Relaxed structures from a DFT study of the aqueous cleavage of the Si-O bond of Si(OSiH3)(OH)F-OSiH3 (a cluster model of SiO2) by H3PO4; 3 further explicit waters

They can include metastable forms and fragments. Learned potentials proposed many of the starting structures.

An intermediate (1 F, 16 H, 10 O, 1 P and 3 Si atoms, singlet), relaxed in B3LYP-D4 in a continuum of water:
31
pbc="F F F"
O 1.684 1.307 1.069
Si 0.051 1.692 0.91
F 0.231 3.045 1.901
O -1.044 0.992 1.915
Si -1.962 -0.373 1.99
O -0.481 2.59 -0.359
Si -1.25 2.355 -1.797
O 1.02 -2.136 -0.136
P 0.441 -1.008 -1.042
O -0.083 0.137 -0.209
O -0.662 -1.656 -1.916
O 1.486 -0.552 -2.097
O -2.517 -3.001 -0.773
O 2.206 -1.256 1.944
O 3.192 1.112 -1.218
H 2.147 1.934 1.649
H -2.773 -0.268 3.227
H -2.872 -0.475 0.825
H -1.118 -1.588 2.069
H -2.448 1.498 -1.625
H -1.671 3.692 -2.278
H -0.346 1.745 -2.799
H -2.885 -3.675 -1.367
H -3.269 -2.433 -0.537
H -1.404 -2.185 -1.445
H 1.49 -1.831 0.731
H 2.088 -0.294 1.76
H 1.704 -1.427 2.756
H 2.216 0.107 -1.775
H 4.054 0.704 -1.04
H 2.775 1.249 -0.334
